DD-PBE0 gives an O vacancy with two H inside, in non-crystalline In<sub>2</sub>O<sub>3</sub> (mean of the values at the individual sites) (remark: a learned potential made the glass; not checked against measurements; in r2SCAN it would probably ionise first at some sites) a lowest single-hop barrier (charge 0, from two H on metals to one H on metal and a hydroxyl) of 1.21 eV and a lowest single-hop barrier (charge 0, H moves among the metals) of 0.70 eV.

r2SCAN meta-GGA predicts that the Σ9 (771)/(-5-57)[1-10] asymmetric tilt grain boundary in rock-salt TiN (remark: a lower structure may exist) has a radius of the largest interstitial hole, to the nearest nucleus of 2.43 Å.

r2SCAN on HSE06 geometries predicts that the point defect Vac<sub>Si</sub> in α-quartz SiO<sub>2</sub> (No. 154) (charge -3, spin 1/2, about C1 symmetry, nucleus: O with 2 Si at 1.61 to 1.62 Å, part of the defect, 3.55 Å from the atom with the most spin) (remark: HSE06, which gave the structure, may spread the hole too far) has a quadrupole coupling eQVzz/h of ¹⁷O of -5.79 MHz and a net spin on the atom (in its Voronoi cell) of -0.001 electrons.

ωB97X-D3(BJ) gives gaseous N2H2 (name: diazene) a zero-point energy of 0.784 eV.

HSE06 on r2SCAN+rVV10 geometries gives layered hexagonal (held flat) Ga0.75Sc0.25N with compensating vacancies on 2.08% of the cation sites and compensating vacancies on 2.08% of the N sites (stress-free, Ga<sub>35</sub>Sc<sub>12</sub>N<sub>47</sub> SQS supercell, one configuration) (remark: not checked against measurements) an energy relative to the wurtzite phase of 255.2 meV per formula unit.

r2SCAN meta-GGA predicts that a Ga atom (bonded to 4 O; 3.67 Å from the defect) at an O vacancy (charge 0; the missing O was bonded to 2 Ga and 1 Zn; nearest metals Ga at 1.6 Å, Ga at 1.7 Å, Zn at 1.8 Å, Ga at 3.7 Å and Zn at 3.9 Å) in amorphous In-Ga-Zn oxide (In:Ga:Zn = 1:3:2) (remark: such values missed their lab check; a learned potential made the glass) has a quadrupole coupling C_Q of ⁷¹Ga of -18.6 MHz and a field-gradient asymmetry η of 0.56.

scalar-relativistic ωB97M-V predicts that a neutral Ti atom interacting with a neutral Cd atom in vacuum (lowest state found, referenced to the free atoms) (remark: not checked against measurements) has an interaction energy (0.7 Å apart) of 574.7 eV, an interaction energy (0.8 Å apart) of 342.4 eV, an interaction energy (0.9 Å apart) of 214.5 eV, an interaction energy (1 Å apart) of 139.3 eV, an interaction energy (1.1 Å apart) of 92.43 eV and an interaction energy (1.2 Å apart) of 62.20 eV.

HISS + one-dimensional multiphonon theory with HSE06 coupling gives the Vac<sub>N</sub>-Ge<sub>Si</sub> associate in beta-Si<sub>3</sub>N<sub>4</sub> (N site with 3 Si ligands, mean bond length 1.74 Å, net spin moment 0 μB when the charge is +1 and 1 μB when it is 0, metastable geometry at charge 0) (remark: other routes probably dominate; depends on where the coupling is taken; such values missed their lab check badly, and real capture can be far faster) a direct multiphonon capture cross-section at 300 K (electron capture at charge +1) of 9.3e-21 cm².

r2SCAN meta-GGA gives C (Fd-3m) (in uniaxial strain normal to (100), lateral lattice held) (remark: past the first instability in r2SCAN) a stiffness of the softest long-wavelength acoustic wave (at 33% tensile strain) of -19.2 GPa.

r2SCAN with HSE06 band edges + a polaron self-interaction correction gives the point defect Li<sub>Mg</sub> in normal spinel Al<sub>2</sub>MgO<sub>4</sub> (remark: such peaks were too low in GaN; this method missed its lab check on levels) an emission peak if radiative (electron capture at charge 0) of 3.84 eV.

RPBE predicts that the Σ21 (4-21)[11-2] symmetric tilt grain boundary in bcc Mo (remark: the same calculation in r2SCAN missed its lab check) has a grain boundary energy of 1.949 J/m².

LAK on r2SCAN geometries predicts that an O atom (bonded to 2 In and 2 Ga; 2.70 Å from the defect) at interstitial H (charge -1; as a hydroxyl; nearest metals Ga at 2.5 Å, Zn at 2.6 Å, Zn at 2.7 Å, In at 2.7 Å and Zn at 2.8 Å) in amorphous InGaZnO<sub>4</sub> quenched at 270 K/ps (remark: such values missed their lab check; a learned potential made the glass; it may ionize in a larger cell; metals trap two of the electrons, and in HSE06 such forms are almost never as stable as charge +1; includes a lasting rearrangement of the glass) has a quadrupole coupling C_Q of ¹⁷O of 4.01 MHz.

r2SCAN-D4//ωB97X-D3(BJ) predicts that gaseous Ga(C5Me5) (name: (pentamethylcyclopentadienyl)gallium) (remark: not checked against measurements; a structure keeps a stray imaginary mode) has an adiabatic ionization energy of 7.09 eV.

DFT-LDA gives Zn/Ti co-substituted GaN in the layered hexagonal phase, kept flat, with cation-site fractions of 16.7% and 16.7%, respectively (stress-free, Ga<sub>32</sub>Zn<sub>8</sub>Ti<sub>8</sub>N<sub>48</sub> SQS supercell, one configuration) (remark: not checked against measurements) an energy relative to the wurtzite phase of 293.9 meV per formula unit.

HSE06-D3(BJ)//r2SCAN+rVV10 gives the reaction Hf(acac)3* + F* → Hf vacancy + HfF(acac)3(g) at a top Hf atom (originally bonded to 6 F) on (100) surface of HfF<sub>4</sub> (simulation cell with a 1.52 nm² cross-section parallel to the surface) (remark: not checked against measurements; a state may be metastable) a desorption energy of the etch product of 3.63 eV.

transition-state theory on optB88-vdW//r2SCAN+rVV10 (no better than guessing on published processes) gives the initial uptake of tricarbonyl(trimethylenemethane)ruthenium after the inhibitor benzenethiol (100 Pa; a full layer wherever it stays) on bare Ru(0001) versus amorphous SiO2 with 4.1 OH per nm² (precursor at 10 Pa) (remark: r2SCAN+rVV10 missed its lab check on sticking probabilities; first steps on ideal surfaces, not a film's selectivity; one patch of a glass that a learned potential made; the reference surface relaxed to a lower form; the slab has a lower form; this approach missed its lab check on selectivity; uptake on Ru(0001) is rough) a log10 of the uptake rate on Ru(0001) over that on SiO2 (150 °C) of -3.6.